Simulation summary

Task: estimate the HSE result for CuAl2O4 spinel (+1% [001] uniaxial strain, lateral dimensions fixed).
Answer: net magnetic moment 0.14 μB/atom